{"compound": "Y14ScMg", "space_group": "Amm2", "method": "DFT (r2SCAN)", "Y 4d partial density of states at the Fermi level per eV per Y atom": 0.77, "Sc 3d partial density of states at the Fermi level per eV per Sc atom": 0.86}